Simulation summary

aqueous Si-O scission with HF2⁻ as the etching species (Si(OH)F2-OSiH3 cluster for SiO2), microsolvated by 2 extra waters, 1 mol/L etchant, associative route by ωB97M-V/C-PCM//B3LYP-D4 (remark: this method missed its lab check) -> ΔG(separated reactants → adduct IM3) at 25 °C -3.9 kJ mol⁻¹, ΔG_TS4 relative to the sum of the isolated reactants (Si-O scission, T = 25 °C) -0.6 kJ mol⁻¹, Gibbs free energy of the product complex relative to the separated reactants at 25 °C -18.8 kJ mol⁻¹